dhcp Al [P63/mmc], neutral Al vacancy (site 1 of 2), 36-atom cell, from the pure elements; MEAM (force field); defect formation enthalpy ΔH_f: 0.65 eV
CoTeBr [Pmmn]; vdW-DF; net magnetization: 0.00 μB per atom
ZnIn2VO6 [P1]; DFT-HSE06; calculated electronic gap between occupied and empty levels: 2.900 eV; maximum spin magnetic moment on a single atom: 0.812 Bohr magnetons
HfSbSe4 [C2/m, #12], ultrathin sheet, 2L; HSE06+D3(BJ); calculated electronic band gap: 0.00 eV
Cd5ZnS3Se3 [P3m1, #156], neutral point defect V_Cd (site 2 of 5), supercell of 36 atoms; DFT (LDA) (remark: doubtful); M_tot per cell: 0.157 Bohr magnetons; maximum spin magnetic moment on a single atom: 0.026 Bohr magnetons
SrLaAsSe [R3m], P substituting for Se, 1 in 7; DFT-r2SCAN; calculated largest E_g near the Fermi energy: 1.034 eV; calculated electronic gap between occupied and empty levels: 0.000 eV
Pt6Pd2Cu [P-6m2, #187], point defect Ir_Pt (next to 3 Pd and 9 Pt), x_Ir = 16.7%; DFT-r2SCAN; a-axis lattice constant: 2.720 Å; lattice constant c: 20.92 Å; average distance from the impurity site to the 12 nearest atoms: 2.739 Å; change in cell volume per atom: -0.884 %
FeCoAl [P3m1, #156], neutral point defect Fe_Co (8-fold site), 36-atom supercell, referenced to the pure elements; DFT-PBEsol; defect formation enthalpy ΔH_f: 0.48 eV
Sr6Sn2O [P21/c, #14]; AM05; calculated electronic gap between occupied and empty levels: 0.000 eV
Au4InSnSb2 [I4/mmm, #139], point defect Cd_Au (next to 2 In, 2 Sb and 2 Sn), 1 in every 16 substituted; r2SCAN+rVV10; average DOS within approximately ±0.4 eV of the Fermi level: 0.440 states/eV per atom
CaCrF5 [C2/c, #15], point defect Br_F (site 2 of 3), 1 in every 20 substituted; DFT-PBEsol; M_tot per cell: 12 Bohr magnetons; maximum spin magnetic moment on a single atom: 2.469 Bohr magnetons
Cs2YbCl4 [I4/mmm]; DFT-HSE06; cell volume per atom: 35.7 Å^3/atom
Zr2O [P312, #149]; HISS; average DOS within approximately ±0.4 eV of the Fermi level: 0.292 states/eV per atom
strontium scandate [Fd-3m, #227], neutral point defect V_Sr, 56-atom supercell, referenced to the pure elements; MACE-MPA-0 (machine-learned potential); defect formation enthalpy ΔH_f: 7.42 eV
Pt2Cu3 [P42/m, #84], point defect Ga_Pt, 1 in every 12 substituted; DFT-PBEsol; substitution energy: -0.98 eV
K2Li2PbO4 [C2/m, #12]; mBJ; calculated electronic band gap: 3.05 eV